r²SCAN gives a (1 0 1)-oriented BaBS₃ surface (P2₁/c, monoclinic) a surface energy of 0.26 J/m2.
r2SCAN+rVV10 predicts that the (110) surface of Tm2NiSn6 (Cmmm) (no spin) has a surface energy of 1.08 J/m2.
r²SCAN gives a (1 1 0)-oriented Ga₈As₇N surface (F4̄3m, cubic) a surface energy of 0.58 J/m2.
r2SCAN+rVV10 predicts that a (1 0 0)-oriented chalcopyrite LiInTe₂ surface (remark: perhaps lowered by a distortion) has a surface energy of 0.52 J/m2.